1. otherwise H-covered 4H-SiC(000-1) with bilayer steps, reaction SiCl3CH3(g) → SiCl2CH3* + Cl* (dissociative adsorption) at two neighbouring atoms of a step's edge (bare Si and bare Si), 2.62 nm² cell: r2SCAN+rVV10 (remark: this method missed its lab check on barriers; a barrierless path may exist; a higher saddle may lie on the way; a spin crossing wasn't calculated; a structure isn't fully relaxed) transition-state energy relative to the adsorbed state 0.48 eV, effective energy barrier (largest climb from any state to any later state on the path) 0.48 eV
2. F-decorated O vacancy near the interface of amorphous Al$_{2}$O$_{3}$ on amorphous InGaZnO$_{4}$, at a depth of 0.7 Å in amorphous InGaZnO$_{4}$ from interface 2: HSE06 (remark: one site in one model; a lower structure may be missing; not checked against measurements) E$_{b}$(F) at E$_{F}$ = E$_{V}$ of a-InGaZnO$_{4}$ (vs. free F atom, E$_{b}$ > 0 means bound) 3.18 eV, dissociation energy for release of a free F atom, E$_{F}$ at midgap of a-InGaZnO$_{4}$ 4.49 eV, energy gain on capture of a free F atom (positive if bound), Fermi level at the a-InGaZnO$_{4}$ conduction band minimum 5.80 eV
3. F at the coherent twin boundary of a Σ3 (111)[1$\bar{1}$0] symmetric tilt bicrystal of fcc Rh, occupying Rh lattice sites, 5.33 solutes per nm²: r2SCAN minimum F-Rh distance 2.39 Å, q$_{Bader}$(F solute) -0.70 e, solute-induced expansion normal to the boundary (relative to the clean boundary) -0.06 Å
4. dissociative ionization of gaseous OsS by electron impact to form Os⁺ + S + 2 e⁻: r2SCAN-D4//ωB97X-D3(BJ) (remark: not checked against measurements; includes a large, rough spin-orbit shift) thermochemical onset at 0 K 12.53 eV